We ran r2SCAN on Au3Cu5Sb8 in P-3m1 (-2% biaxial strain in the (0001) plane) and found that its volume is 20.5 Å³ per atom. When ordered Mg0.5Zn0.5Te in R3m, rhombohedral is calculated with PET-MAD-S 1.6 (machine-learned potential), the volume is 31.0 Å³ per atom.